Calculated properties

Tl3Mg2CdF9 (thallium magnesium cadmium fluoride) [P-3m1, trigonal] | r2SCAN | convex hull distance ΔE_hull 0.0 meV/atom | cohesive energy (E_coh) 4.05 eV per atom | density 7.18 g/cm3 | DFT+SOC formation energy -2.768 eV per atom
Ca8Rh2Zn intermetallic [Cm, monoclinic] | r2SCAN | plasma frequency 2.33 eV | rms band velocity at the Fermi level 3.38 ×10⁵ m/s | product of electrical resistivity ρ and carrier mean free path λ 32.6 ×10⁻¹⁶ Ω m² | smallest intraband plasma frequency 2.29 eV | maximum plasma frequency 2.38 eV | figure of merit ρλ along the optimal transport axis 30.6 ×10⁻¹⁶ Ω m²
C8H4BrN2OTl [P21/c, monoclinic] | r²SCAN+rVV10 | number of electrons in occupied 2p states per O atom 4.5 | normalized first moment of the occupied O 2p projected density of states about the VBM -3.49 eV | number of electrons in occupied 2p states per N atom 3.2 | normalized first moment of the occupied N 2p projected density of states about the VBM -4.16 eV | number of electrons in occupied 1s states per H atom 0.7 | normalized first moment of the occupied H 1s projected density of states about the VBM -6.19 eV
Rh2AuIn2 intermetallic [P4/mbm, tetragonal] | r2SCAN | number of electrons in occupied 5p states per In atom 2.0 | DOS-weighted average of E − E_F over occupied In 5p states -3.72 eV
AlTaO4 (aluminum tantalum oxide) [Cmmm, orthorhombic] | r2SCAN | electron effective mass m_n* (density of states) 1.3 m_0 | effective density of states at the conduction band edge at 300 K 3.7e+19 cm^-3 | spacing of the two lowest CBs 2.11 eV | effective mass (holes) 1.7 m_0 | valence-band density-of-states effective mass 1.7 m_0 | valence-band effective DOS at 300 K 5.5e+19 cm^-3
Fe5Ga2Si (iron gallium silicide) [I4/mmm, tetragonal] | r2SCAN | Fe 3d contribution to N(E_F) in states per eV per Fe atom 0.65 | Ga 4s contribution to N(E_F) in states per eV per Ga atom 0.033 | Ga 4p contribution to N(E_F) in states per eV per Ga atom 0.17 | Si 3p contribution to N(E_F) in states per eV per Si atom 0.37
Ba5NiAu intermetallic [C2/c, monoclinic] | r2SCAN | number of electrons in occupied 5p states per Ba atom 6.0 | DOS-weighted average of E − E_F over occupied Ba 5p states -14.52 eV | number of electrons in occupied 3d states per Ni atom 9.2 | DOS-weighted average of E − E_F over occupied Ni 3d states -1.62 eV | number of electrons in occupied 5d states per Au atom 9.8 | DOS-weighted average of E − E_F over occupied Au 5d states -4.66 eV
BaC6 (barium carbide) [P63/mmc, hexagonal] | r2SCAN | elastic shear modulus 95.0 GPa | modulus of elasticity 235 GPa | ν 0.23 | density 4.07 g/cm3 | bulk modulus of elasticity 106 GPa | universal elastic anisotropy index 16